First-principles data

Task: estimate the r2SCAN meta-GGA result for orthorhombic P1 Rh1 [Pnma, no. 62].
Answer: electron-phonon mass enhancement parameter λ 0.655 and mean free path le of conduction electrons at 300 K 3.487 nm

Task: estimate the GGA-PBEsol result for orthorhombic Ag3 Al2 La1 [Cmmm, no. 65].
Answer: electron-phonon mass enhancement parameter λ 0.389 and mean free path le of conduction electrons at 300 K 8.670 nm